DFT results

At the r2SCAN meta-GGA level, a (20-21)-oriented surface of δ-AuSn (P6_3/mmc) shows a work function of 4.38 eV.
At the r2SCAN meta-GGA level, a (0 1 3)-oriented surface of orthorhombic Co2Si (dicobalt silicide) (Pnma) shows a work function of 4.83 eV.
According to r2SCAN+rVV10, a (3 0 1)-oriented surface of orthorhombic TaOsB (Pmma) has a work function of 4.59 eV.
According to r2SCAN meta-GGA, a (1 1 3)-oriented surface of tetragonal MoRh6Sn (P4/mmm) has a work function of 4.67 eV.
According to r2SCAN meta-GGA, the (101) surface of Zr4CuP (P4/mcc) has a work function of 3.43 eV.
According to r2SCAN meta-GGA, a (1 1 1)-oriented surface of orthorhombic ordered Ta0.5Nb0.5O2 (Cmmm) has a work function of 4.08 eV.
According to r2SCAN+rVV10, a (1 3 1)-oriented surface of monoclinic Sn5Te6 (C2/m) has a work function of 4.70 eV.
According to r2SCAN meta-GGA, a (0 1 0)-oriented surface of monoclinic Rh4Al13 (C2/m) has a work function of 4.35 eV.
According to r2SCAN meta-GGA, a (11-21)-oriented surface of hexagonal SrAg5 (P6/mmm) has a work function of 3.56 eV.
According to r2SCAN+rVV10, a (2 0 -3)-oriented surface of monoclinic Ac5Te7 (C2/m) has a work function of 3.69 eV.
At the r2SCAN meta-GGA level, the (100) surface of Tm13In2 (C2/m) shows a work function of 3.30 eV.
At the r2SCAN meta-GGA level, a (1 1 0)-oriented surface of tetragonal triiron boride (I-4) shows a work function of 4.23 eV.
At the r2SCAN meta-GGA level, a (10-10)-oriented surface of V4AlC3 MAX phase shows a work function of 4.24 eV.
At the r2SCAN meta-GGA level, the (112) surface of Mg3Pd3Au2 (Pmmm) shows a work function of 4.36 eV.
According to r2SCAN meta-GGA, a (1 1 0)-oriented surface of CsCl-type VTc has a work function of 4.71 eV.
At the r2SCAN+rVV10 level, the (001) surface of Y7Sn3C2 (I4/mmm) shows a work function of 3.11 eV.
According to r2SCAN meta-GGA, a (10-11)-oriented surface of rhombohedral Pr2NiIr3 (R-3m) (NM calculation) has a work function of 2.99 eV.
According to r2SCAN meta-GGA, a (2 1 0)-oriented surface of cubic Li2CuSn (Fm-3m) has a work function of 3.44 eV.
At the r2SCAN meta-GGA level, a (1 0 0)-oriented surface of tetragonal Tb2Ni2Sn (P4/mbm) (NM calculation) shows a work function of 2.96 eV.
According to r2SCAN+rVV10, a (2 0 1)-oriented surface of orthorhombic Y3TaN4 (Cmmm) has a work function of 1.81 eV.
At the r2SCAN meta-GGA level, a (01-12)-oriented surface of L11 PtCu shows a work function of 5.31 eV.
At the r2SCAN meta-GGA level, a (1 0 0)-oriented surface of cubic W4Co2C (Fd-3m) shows a work function of 4.15 eV.
According to r2SCAN meta-GGA, the (150) surface of Hf2Cu2Ga3 (Cmcm) has a work function of 4.40 eV.
At the r2SCAN+rVV10 level, a (2 1 0)-oriented surface of L21 Ru2FeSn shows a work function of 4.32 eV.
At the r2SCAN meta-GGA level, the (10-12) surface of HfZr3N4 (P-3m1) shows a work function of 3.56 eV.
At the r2SCAN meta-GGA level, the (100) surface of Zr8O3N2 (C2/m) shows a work function of 4.04 eV.
According to r2SCAN meta-GGA, a (10-14)-oriented surface of rhombohedral Y2PS (R-3m) has a work function of 2.67 eV.
At the r2SCAN meta-GGA level, a (1 1 2)-oriented surface of tetragonal Ti6Ga2N (P4/mmm) shows a work function of 4.37 eV.
According to r2SCAN meta-GGA, a (1 0 5)-oriented surface of tetragonal LaTa2Ir2 (I4/mmm) has a work function of 3.38 eV.
At the r2SCAN+rVV10 level, the (110) surface of Sc3HgN (Pm-3m) shows a work function of 2.74 eV.
According to r2SCAN meta-GGA, a (1 1 1)-oriented surface of cubic Sc3TlN (Pm-3m) has a work function of 4.25 eV.
According to r2SCAN meta-GGA, a (1 1 0)-oriented surface of cubic Cu4Al (P2_13) has a work function of 4.67 eV.